At the CCSD(T)//ωB97X-D3(BJ) level, the gas-phase ion-pair formation e⁻ + ZrCpH2 → ZrCpH⁺ + H⁻ + e⁻ (remark: not checked against measurements) shows a thermochemical threshold energy at 0 K of 8.30 eV.
At the ωB97M-V//ωB97X-D3(BJ) level, the gas-phase dissociative ionization e⁻ + SiHFBr → SiFBr + H⁺ + 2 e⁻ (remark: not checked against measurements) shows a thermochemical threshold energy at 0 K of 15.18 eV.
At the r2SCAN-D4//ωB97X-D3(BJ) level, the W(CO)₄⁻ + PH₃⁺ ion-pair channel of gas-phase W(CO)₄(PH₃) under electron impact (remark: not checked against measurements) shows a thermochemical threshold energy at 0 K of 9.14 eV.
According to r2SCAN-D4//ωB97X-D3(BJ), the gas-phase dissociative electron attachment e⁻ + MoCl2(NH2) → MoCl(NH2) + Cl⁻ (remark: not checked against measurements) has a thermochemical threshold energy at 0 K of 0.68 eV.